Q: What does RPBE//rev-vdW-DF2 give for CH3C* → CH2C* + H* on Si/Ti-terminated Ti5Si3(0001) (remark: the program warned about an electronic state; its magnetic state may differ from rev-vdW-DF2's; the barrier may be too low, as DFT didn't follow the whole path)?
A: The activation barrier relative to the adsorbed reactant is 0.87 eV.